First-principles data

| Crystal | Symmetry | Theory | Magnetization M [Bohr magnetons per atom] |
|---|---|---|---|
| FeMg₁₄NiO₁₆ | #123 | r²SCAN+U | 0.00 |
| VSn | P6/mmm | r²SCAN | 0.21 |
| IrNiO₆Pd | #163 | r²SCAN+U | 0.11 |
| LiPu4O12 | C2/m | r²SCAN | 0.53 |
| LuFeBr | P-3m1 | r²SCAN+rVV10 | 0.38 |
| As₄Fe₂Hf₂Pd₂Zr | #6 | r²SCAN | 0.38 |
| CoHPtV₂ | #123 | r²SCAN | 0.01 |
| V3C2As | P63/mmc | r²SCAN | 0.08 |